{"compound": "Cs4Pd2Te3Se", "space_group": "Pm", "method": "HSE", "bulk modulus B [GPa]": 22}
{"compound": "TiRuRhIn", "space_group": "F-43m", "method": "GGA-PBEsol", "bulk modulus B [GPa]": 210}
{"compound": "Sc4Co", "space_group": "I4/m", "method": "LDA", "bulk modulus B [GPa]": 76}
{"compound": "Cu4Ge2SeSTe4", "space_group": "Cm", "method": "PET-OMAD-S (machine-learned potential)", "bulk modulus B [GPa]": 60}
{"compound": "Ti2Ir2SiGe", "space_group": "P-6m2", "method": "r²SCAN", "bulk modulus B [GPa]": 216}
{"compound": "Ti2V2N", "space_group": "P4/mmm", "method": "GGA-PBEsol", "bulk modulus B [GPa]": 204}
{"compound": "Cd5ZnS4Te2", "space_group": "Pmm2", "method": "PET-OMat-S (machine-learned potential)", "bulk modulus B [GPa]": 47}
{"compound": "Ti3MoC4", "space_group": "I4/mmm", "method": "PET-OMat-S (machine-learned potential)", "bulk modulus B [GPa]": 276}